{"formula": "non-polar orthorhombic (Pbcn) Hf0.5Zr0.5O2 with Ba on 3.12% of the cation sites and Ta on 6.25% of the cation sites", "case": "stress-free, one quasi-random Zr15Hf14Ta2BaO64 cell", "xc": "r²SCAN+rVV10", "mean Bader charge of Ta [e]": 3.05, "mean Bader charge of Hf [e]": 2.73, "mean Bader charge of Zr [e]": 2.70, "mean Bader charge of Ba [e]": 1.56, "mean Bader charge of O [e]": -1.35}
{"formula": "antipolar orthorhombic ZrO₂ (Pbca) with 6.25% of the cations replaced by Ta and 3.12% of the anions by N", "case": "cell and ions relaxed to zero stress, single Zr₃₀Ta₂O₆₂N₂ SQS cell", "xc": "r²SCAN+rVV10", "mean Bader charge of Ta [e]": 2.96, "mean Bader charge of Zr [e]": 2.68, "mean Bader charge of N [e]": -1.63, "mean Bader charge of O [e]": -1.34}